InZrTe (No. 129)
functional: MACE-MPA-0 (machine-learned potential)
remark: doubtful: it relaxed to a cell whose proportions differ from the given one's by over 8%; without LO-TO splitting
highest optical phonon frequency at Γ: 194 cm^-1

Ta₃NbTi₂C₆ (No. 156)
functional: PBEsol+DMFT
largest local d moment surviving at long times in the paramagnet: 0.042 Bohr magnetons
maximum equal-time d-shell moment: 1.652 Bohr magnetons
m*/m_band: 1.035

Al₃BP₄ (No. 160)
functional: mTASK
calculated VBM–CBM gap: 2.08 eV

Cu3Au-type VPt₃, uniaxial strain ∥ [001]: +3%, transverse dimensions constant
functional: r²SCAN+rVV10
D(E) averaged from about 0.2 eV below to about 0.2 eV above E_F: 0.956 states/eV per atom
⟨v_F⟩: 2.854 10⁵ m/s
degree of spin polarisation around E_F: 60.69 %
maximum site-projected spin moment: 1.707 Bohr magnetons
E_strained − E_unstrained: 14.66 meV/atom
uniaxial stress (tension positive): 10.35 GPa
experiment: unstrained VPt3 (phase not stated): ordered moment 1 μB (for V, 1.7 K, atomically ordered)

GdLiO₂ (No. 166)
functional: SevenNet-0 (machine-learned potential)
formation energy from the elements: -2.77 eV atom⁻¹

CsHgZn₃As₃ (No. 25)
functional: r2SCAN meta-GGA
formation energy from the elements: -0.28 eV atom⁻¹

Cd₄SSeTe₂ (No. 111)
functional: PET-OMAD-S (machine-learned potential)
mean atomic volume: 30.1 Å³/atom

Lu₂PdAg (No. 123), +1% [110] uniaxial strain
functional: MACE-MPA-0 (machine-learned potential)
mean atomic volume: 21.7 Å³/atom

TiCoPdGa (No. 119), at a pressure of 4 GPa
functional: DFT (PBEsol)
lowest zone-centre optic mode frequency (negative when imaginary): 140.3 cm^-1

GaGeIO₆ (No. 149), using the GaPbIO₆ cell parameters
functional: sX-LDA
calculated VBM–CBM gap: 2.88 eV

YMgAl4 (F-43m)
functional: r2SCAN meta-GGA
calculated VBM–CBM gap: 0.00 eV

zincite (ZnO), (112̄0)-plane biaxial strain: +0.8%
functional: DFT (PBEsol)
lowest zone-centre optic mode frequency (negative when imaginary): 87.19 cm^-1

WCu₂In (No. 123), using the WIr₂In cell parameters
functional: DFT (PBEsol)
D(E) averaged from about 0.2 eV below to about 0.2 eV above E_F: 0.419 states/eV per atom
⟨v_F⟩: 5.367 10⁵ m/s
direction-averaged Drude plasma frequency: 5.332 eV
Drude plasma frequency for light polarized in the basal plane: 5.470 eV
Drude plasma energy ħω_p along the c axis: 5.043 eV
direction-averaged resistivity scaling figure of merit (ρ_0λ): 12.05 10⁻¹⁶ Ω m²

SrCu₃Zn₂ (No. 191), using the SrRh₃Zn₂ cell parameters
functional: DFT (PBEsol)
intrinsic resistivity at 300 K: 8.9 μΩ cm

Zn2CdHgS3Se (Pm), +2.4% biaxial strain in the (001) plane
functional: HSE06 hybrid DFT
mean atomic volume: 24.1 Å³/atom

LiZn₂AlO₄ (No. 121)
functional: HSE06 hybrid DFT
calculated VBM–CBM gap: 4.30 eV

Hf2CoN (Cmcm)
functional: HSE06 hybrid DFT
D(E) averaged from about 0.2 eV below to about 0.2 eV above E_F: 0.372 states/eV per atom

ScZrCoZn (No. 99), [001], [100] shear strain component = +1.5%
functional: r2SCAN meta-GGA
remark: without LO-TO splitting
highest optical phonon frequency at Γ: 246 cm^-1

In₂Ti₂O₇ (No. 12), (001)-plane biaxial strain: -3%
functional: MACE-MPA-0 (machine-learned potential)
mean atomic volume: 13.8 Å³/atom

Ti₂TaCu₃ (No. 47), using the Ti₂TaAl₃ cell parameters
functional: HSE12s
D(E) averaged from about 0.2 eV below to about 0.2 eV above E_F: 0.975 states/eV per atom

NiSi (No. 74), using the NiAl cell parameters
functional: BLYP
D(E) averaged from about 0.2 eV below to about 0.2 eV above E_F: 0.594 states/eV per atom
⟨v_F⟩: 4.373 10⁵ m/s

Ba₂LaTaO₆ (No. 87)
functional: HSE06+BSE
remark: doubtful
electron–hole binding energy of the lowest direct excitonic state: 0.618 eV
E_X (lowest bright state): 4.793 eV
n(589 nm) with excitonic effects: 2.184

ordered ZnSe₀.₂Te₀.₈ (No. 44)
functional: GW (G0W0@r²SCAN)
calculated E_g (direct): 2.289 eV

Sn₂Pb₂SeTe₃ (No. 160)
functional: rVV10
remark: doubtful
hole eff. mass (directional harmonic avg.): 0.092 m₀